First-principles data

Q: What does DFT (PBEsol) give for the band of the skeletal bend at CH bonded to two C and Hf (the lower in wavenumber of 2 such; 2 modes per cell) at the reacting site before the step O-Hf(C5H5)(OH)2* + H2O → O-Hf(OH)3* + CpH (earlier: HfCp(NMe2)3 binds at O-H and loses NMe2 as HNMe2, then H2O replaces the grafted group's NMe2 with OH, releasing HNMe2 (twice)) on α-cristobalite SiO2(101) with 4.9 single silanols per nm² (1.6 nm² cell) (remark: not checked against measurements; rough, from few k-points)?
A: The IR intensity per cell summed over both in-plane directions is 11 km/mol.

Q: What does DFT (r2SCAN) give for a nearest-neighbor $\mathrm{Sn_{Hf}}$–$\mathrm{H_{i}}$ pair in m-HfO$_{2}$ (spin-polarized, total moment 1 μB at charge state -2 and 0 μB at charge state -3) (remark: one charge is never the lowest (negative U); the pair isn't bound at some charges; the host also self-traps holes; such barriers missed their lab check, and real ones can be far lower)?
A: The classical barrier for hole capture at charge state -3 (configuration-coordinate diagram) is 2.40 eV and the nonradiative hole capture barrier in the Marcus approximation, charge state -3 before capture is 1.46 eV.